{"formula": "MgAl2TiO6", "sg": "R-3", "xc": "r2SCAN meta-GGA", "mean atomic volume [Å³ per atom]": 9.3}
{"formula": "(11-3) monoclinic Ti3AlDyCa3O12 surface", "sg": "Pc, monoclinic", "xc": "r2SCAN meta-GGA", "surface energy σ [J/m^2]": 1.41}
{"formula": "monoclinic W6Ge", "sg": "C2/m, monoclinic", "case": "nonmagnetic calculation", "xc": "r2SCAN meta-GGA", "mean atomic volume [Å³ per atom]": 16.6}
{"formula": "trigonal HfAu2S3", "sg": "P-3m1, trigonal", "xc": "r2SCAN+rVV10", "density ρ [g cm⁻³]": 8.15, "signed distance to the hull of all other phases (positive above) [meV atom⁻¹]": 87, "E_coh [eV/atom]": 4.77, "electronic DOS g(EF) [per eV per atom]": 0.13}
{"formula": "monoclinic CrAlZn3N4", "sg": "P21/c, monoclinic", "xc": "r2SCAN meta-GGA", "signed distance to the hull of all other phases (positive above) [meV atom⁻¹]": 94, "E_coh [eV/atom]": 3.90}
{"formula": "monoclinic TcRuHf4Ba5KO18", "sg": "P2/m, monoclinic", "xc": "r2SCAN meta-GGA", "compression modulus [GPa]": 172}
{"formula": "monoclinic Nb2InO6", "sg": "C2/m, monoclinic", "xc": "r2SCAN meta-GGA", "shear modulus of elasticity [GPa]": 51, "modulus of elasticity in tension [GPa]": 128}
{"formula": "rhombohedral NiMn3TiZr", "sg": "R3m, rhombohedral", "xc": "r2SCAN meta-GGA", "density ρ [g cm⁻³]": 6.61, "signed distance to the hull of all other phases (positive above) [meV atom⁻¹]": -5, "E_coh [eV/atom]": 4.36, "electronic DOS g(EF) [per eV per atom]": 0.46}
{"formula": "monoclinic SiS3", "sg": "P21/c, monoclinic", "xc": "r2SCAN+rVV10", "density ρ [g cm⁻³]": 2.16, "signed distance to the hull of all other phases (positive above) [meV atom⁻¹]": 63, "E_coh [eV/atom]": 4.01}
{"formula": "Mn3Be", "sg": "Fm-3m", "xc": "r2SCAN meta-GGA", "density ρ [g cm⁻³]": 5.61, "signed distance to the hull of all other phases (positive above) [meV atom⁻¹]": 106, "E_coh [eV/atom]": 3.36, "electronic DOS g(EF) [per eV per atom]": 0.64}
{"formula": "Ni2WO6", "sg": "P42/mnm", "xc": "r2SCAN+U", "mean atomic volume [Å³ per atom]": 10.1}
{"formula": "triclinic FeBi2O5", "sg": "P1, triclinic", "xc": "r2SCAN+U+rVV10", "formation energy per atom [eV/atom]": -1.38}